Calculated properties

| crystal | system | method | remark | result |
|---|---|---|---|---|
| the gas-phase reaction RhI → Rh + I | - | PBE0-D3(BJ) | spin-orbit coupling is treated only roughly | reactant Rh-I distance to the leaving group 2.549 angstrom; cumulative Wiberg-Mayer bond order of the leaving ligand to the remaining fragment 0.87; reciprocal of the compliance constant of the bond that breaks 155 N/m; total Bader charge of the departing ligand in the reactant complex -0.39 e; electronic dissociation energy to unrelaxed fragments 315 kJ mol⁻¹ |
| OH-terminated amorphous Al₂O₃ (7.2 groups/nm²) bearing O-Ru(PhEt)(Et-chd·H)* formed from Ru(PhEt)(Et-chd) and O-H* | reaction Ru(PhEt)(Et-chd·H)* + H2 → RuH(PhEt)(Et-chd·H)* + H* (with that H on an atom that held the fragment), 1.11 nm² surface unit cell, gas-phase pressure of 10 Pa | transition-state theory on r²SCAN+rVV10 | not checked against measurements; a by-product's leaving isn't counted; a lower path may exist; a product has no bond to the surface, and might desorb; one patch of a glass that a learned potential made; other bonds change too; the adsorbed and transition states count from slightly different forms of the surface; the product can fall back, so it assumes a further step that takes 1 s; the reference surface relaxed to a lower form; the slab has a lower form; the surface rearranged as it relaxed; with estimated vibrations | base-10 logarithm of the per-site net rate in s⁻¹ at 150 °C, assuming no competing reactions -6.0; base-10 logarithm of the per-site net rate in s⁻¹ at 250 °C, assuming no competing reactions -4.1; base-10 logarithm of the per-site net rate in s⁻¹ at 350 °C, assuming no competing reactions -2.9; base-10 logarithm of the per-site net rate in s⁻¹ at 450 °C, assuming no competing reactions -2.5 |